* L12 SnNi3 in Pm-3m: RPA@PBEsol (remark: doubtful: it includes the strain energy of another functional's geometry) formation energy -0.2 eV atom⁻¹; vs lab value: SnNi3 (LT, P63/mmc): formation enthalpy = -99.6 kJ/mol, or -0.258 eV/atom (298 K, nominal composition Ni0.74Sn0.26, tin solution calorimetry)
* Cs2Mg2Zn6As3P3 in #5, 67% unlike-species pairs, C2 ordering: r2SCAN meta-GGA formation energy -0.5 eV atom⁻¹
* intermetallic Au7Al in #225: HSE06 hybrid DFT formation energy -0.1 eV atom⁻¹
* intermetallic Fe2Co in #63: PET-OMat-S (machine-learned potential) formation energy 0.0 eV atom⁻¹
* intermetallic HfNi2Al5 in #139: RPA@r2SCAN formation energy -0.5 eV atom⁻¹
* HgZnSn2Sb4 (mercury zinc tin antimonide) in #40: GAM (remark: doubtful: it includes the strain energy of another functional's geometry) formation energy 0.1 eV atom⁻¹
* Co2Ni2AgAl5 in P2/m: DFT (PBEsol) formation energy -0.5 eV atom⁻¹
* ScIrTiSi2 (scandium iridium titanium silicide) in #12: DFT-LDA (remark: doubtful: it includes the strain energy of another functional's geometry) formation energy -0.9 eV atom⁻¹
* TiNb5C3 (titanium niobium carbide) in #146: r2SCAN meta-GGA formation energy -0.6 eV atom⁻¹
* Cr6AgSe8 (chromium silver selenide) in #148: DFT-LDA formation energy -0.4 eV atom⁻¹
* MgAu8 in I4/mmm: r2SCAN meta-GGA formation energy -0.2 eV atom⁻¹
* BaLa2ZnS5 in I4/mcm: r2SCAN meta-GGA formation energy -2.2 eV atom⁻¹
* intermetallic MnFe3PtNi3 in #115: PET-OMat-S (machine-learned potential) formation energy -0.1 eV atom⁻¹
* TiNb3S8 (titanium niobium sulfide) in #164: r2SCAN+D3(BJ) formation energy -1.3 eV atom⁻¹
* Ba2LuTaO6 in P4/mmm: MACE-MPA-0 (machine-learned potential) formation energy -3.3 eV atom⁻¹
* Lu3O (lutetium oxide) in #193: DFT-LDA (remark: doubtful: it includes the strain energy of another functional's geometry) formation energy -1.6 eV atom⁻¹